Calculated properties

r²SCAN gives a neutral Ni vacancy (site 2 of 4) in Ti3CoNi4Si4 (Pm) (24-atom cell, from the pure elements) (remark: doubtful: it includes the strain energy of another functional's geometry) a defect formation enthalpy ΔH$_{f}$ of 2.4 eV.

PET-OMat-S (machine-learned potential) predicts that a neutral Cu-on-Fe antisite in CuFeSe2 (P-42m) (32-atom cell, from the pure elements) has a defect formation enthalpy ΔH$_{f}$ of -0.1 eV.

PET-OMat-S (machine-learned potential) gives a neutral Si-on-Pd antisite in RuPdSi4 (R-3m) (24-atom cell, from the pure elements) a defect formation enthalpy ΔH$_{f}$ of 1.7 eV.

Experiment gives Cu (fcc, Fm-3m) a vacancy formation energy of 1.28 eV. LDA predicts that a neutral lattice vacancy in copper (I4/mmm, tetragonal) (under -0.8% of biaxial strain in the (001) plane, 27-atom cell, from the pure elements) (remark: doubtful: it includes the strain energy of another functional's geometry) has a defect formation enthalpy ΔH$_{f}$ of 1.6 eV.

r²SCAN gives a neutral oxygen-site vacancy (site 3 of 4) in ZnCdMg$_{4}$O$_{6}$ (P2/m, monoclinic) (24-atom cell, from the pure elements) a defect formation enthalpy ΔH$_{f}$ of 7.3 eV.

r²SCAN+rVV10 gives a neutral indium-site vacancy (next to 4 As) in ordered InP$_{0.4}$As$_{0.6}$ (Imm2, orthorhombic) (30-atom cell, from the pure elements) (remark: doubtful: it includes the strain energy of another functional's geometry) a defect formation enthalpy ΔH$_{f}$ of 4.4 eV.

PBE+D3(BJ) predicts that a neutral oxygen-site vacancy (site 2 of 2) in wurtzite-derived β-copper gallium oxide (32-atom cell, from the pure elements) (remark: doubtful: it includes the strain energy of another functional's geometry) has a defect formation enthalpy ΔH$_{f}$ of 2.1 eV.

PBE gives a neutral Hf vacancy (next to 4 C and 2 N) in Hf3CN2 (I4/mmm) (30-atom cell, from the pure elements) a defect formation enthalpy ΔH$_{f}$ of 5.2 eV.